First-principles data

mBEEF run on Pt2Al3 intermetallic (space group #164), vanadium at the aluminum position (11-fold site), 1 of 27 replaced finished: density of states within about 0.4 eV of the Fermi level = 0.213 states/eV per atom, spin polarisation near the Fermi level = 11.47 %, net spin moment of the cell = 2.106 μB, largest spin moment on one atom = 2.009 μB
TM run on ScHf2Fe9 intermetallic (space group #166), neutral vacancy on the hafnium sublattice, simulation box of 36 atoms finished: density of states within about 0.4 eV of the Fermi level = 0.914 states/eV per atom, spin polarisation near the Fermi level = -7.18 %, net spin moment of the cell = 51.27 μB, largest spin moment on one atom = 2.337 μB
PBEsol run on Li2MgIn intermetallic (space group #225), copper at the lithium position, 1 of 16 replaced finished: density of states within about 0.4 eV of the Fermi level = 0.284 states/eV per atom
HISS run on HfCo5 (space group F-43m), neutral Co vacancy (16-fold site), 24-atom cell finished: density of states within about 0.4 eV of the Fermi level = 0.286 states/eV per atom
OFR2 run on NiAs-type SnIr, bismuth at the iridium position, with 16.7% bismuth finished: density of states within about 0.4 eV of the Fermi level = 0.508 states/eV per atom
r2SCAN+SOC run on Au15AgIn4 intermetallic (space group #123) finished: density of states within about 0.4 eV of the Fermi level = 0.319 states/eV per atom
HSE06 run on TiTaNb3 intermetallic (space group #2) finished: density of states within about 0.4 eV of the Fermi level = 1.110 states/eV per atom
r2SCAN+SOC run on scandium zirconium phosphide (Sc5ZrP6) (space group #12) (remark: doubtful) finished: density of states within about 0.4 eV of the Fermi level = 0.197 states/eV per atom